| compound | system | functional | remark | result |
|---|---|---|---|---|
| layered hexagonal (held flat) ZnO with Mg on 25% of the cation sites, with the dopants filling adjacent basal planes in turn | stress-free, Zn36Mg12O48 cell | HSE06 on r2SCAN+rVV10 geometries | not checked against measurements | energy relative to the wurtzite-type (B4) structure 82.4 meV per formula unit |
| B-for-Si substitution at the (101) twin interface in MnP-type NiSi | substituting on the most open Si site, one solute atom per 1.01 nm² | DFT (r2SCAN) | not checked against measurements; the solute relaxes over 1 Å off that site | segregation energy from substitutional solution in the NiSi bulk (negative when the solute is bound) 0.20 eV |
| H at an interstitial site in amorphous In-Ga-Zn oxide (In:Ga:Zn = 2:2:1 at. ratio) | charge +1, as a hydroxyl whose O is bonded to Ga at 1.93 Å, Zn at 2.05 Å, In at 2.24 Å, with the next O 2.03 Å from H | DFT (r2SCAN) | a learned potential made the glass; this method's wavenumbers just missed their lab check | harmonic vibrational frequency of the O-H stretch 3488 cm-1; R_O-H 0.980 Å; Bader atomic charge of H 0.62 e |
| Cl on S's site beside Cl on S's site in the same plane in free-standing monolayer 2H-WS2 | - | dielectric-dependent range-separated hybrid r2SCAN | such values missed their lab check | transition level ε(+2/+1) measured from the VBM 0.67 eV; transition level ε(+2/+1) measured down from the CBM 2.26 eV; position of the +2/+1 defect transition level relative to E_vac -5.76 eV; transition level ε(+1/0) measured from the VBM 1.66 eV; transition level ε(+1/0) measured down from the CBM 1.27 eV; position of the +1/0 defect transition level relative to E_vac -4.77 eV |